Calculated properties

Within DFT-HSE06, the monoclinic Ta₁₀W (001) surface in C2/m (slab thickness = 18.5 Å) is found to have a density of states within about 0.2 eV of the Fermi level of 0.957 states/eV per atom.

tetragonal Nb₈Rh in I4/mmm was studied in PBEsol+DMFT, where its largest lasting moment of a d shell in the paramagnet equals 0.093 μB, its largest instantaneous moment of a d shell equals 1.741 μB and its mass enhancement of the quasiparticles equals 1.107.

Within vdW-DF, Zn substituting for Ge in Ni2GeO4 in Fd-3m (1 in 4) is found to have a net spin moment of the cell of 14 μB and a largest spin moment on one atom of 1.508 μB.

Within TM, monoclinic Ag₂Al₃La₂ in C2/m is found to have a density of states within about 0.4 eV of the Fermi level of 0.642 states/eV per atom.

Within DFT-PBEsol, a neutral O vacancy (site 3 of 7) in Rb2Ti6O13 in C2/m (42-atom cell) is found to have a net spin moment of the cell of 2 μB and a largest spin moment on one atom of 0.194 μB.

Within DFT-r2SCAN, the hexagonal Co₆Si₆Ti (101̄1) surface in P6/mmm (slab thickness = 10.9 Å) (remark: doubtful) is found to have a density of states within about 0.2 eV of the Fermi level of 0.449 states/eV per atom, a spin polarisation near the Fermi level of -8.88 % and a largest spin moment on one atom of 1.582 μB.

Within PBEsol+DMFT, the (110) surface of Hf2ZrCoCu2Al3 in Amm2 (5.6 Å film) is found to have a largest lasting moment of a d shell in the paramagnet of 0.150 μB, a largest instantaneous moment of a d shell of 1.411 μB and a mass enhancement of the quasiparticles of 1.062.

orthorhombic Rh₂₅Zr₂ in Immm (pair in the close arrangement) was studied in TM, where its density of states within about 0.4 eV of the Fermi level equals 1.245 states/eV per atom.

Within DFT-r2SCAN, a neutral O vacancy (next to 1 Li and 1 Ru) in LiBa4Ru3O12 in Im-3m (40-atom cell, from the pure elements) (remark: not the ground state; doubtful: it includes the strain energy of another functional's geometry) is found to have a formation energy of 2.12 eV.

Within AM05, neutral V_{Ti} in hexagonal NSnTi₂ in P6₃/mmc (32-atom simulation cell) is found to have a density of states within about 0.4 eV of the Fermi level of 0.637 states/eV per atom.

A neutral Zr-on-Pd antisite in ZrPd2Ag in P4/mmm (32-atom cell, from the pure elements) was studied in PET-MAD-S 1.6 (machine-learned potential), where its formation energy equals 1.65 eV.

Mg_{Sc} (site 2 of 2) in monoclinic In₃N₈Sc₂Y₃ in Cm (site fraction 1/4) was studied in vdW-DF3-opt2 (remark: doubtful: it includes the strain energy of another functional's geometry), where its substitution energy equals 3.55 eV.

Within DFT-HSE06, the rhombohedral BiKTe₂ (112̄0) surface in R3̄m (slab thickness = 9.0 Å) is found to have a calculated band gap of 2.03 eV.

Within DFT-HSE06, the rhombohedral CrF₆Sr (112̄0) surface in R3̄m (slab thickness = 7.1 Å) (remark: doubtful: this k-mesh is coarse for a metal) is found to have an ionization potential of 9.93 eV.

tetragonal MnO₄Ti in I4̄m2 was studied in OFR2, where its largest spin moment on one atom equals 2.710 μB.

Within DFT-PBEsol, tetragonal Hg₃Mg₄S₆SnTe₂ in I4mm is found to have a density of states within about 0.4 eV of the Fermi level of 0.159 states/eV per atom and an energy of mixing from Hg2Mg2S3Te and Sn2Mg2S3Te in the P4mm structure of 18.16 meV/atom.